DFT results

Task: estimate the DFT-PBE result for stishovite (SiO$_{2}$) [P4$_{2}$/mnm, tetragonal].
Answer: energy relative to the P6322 structure 192.7 meV/atom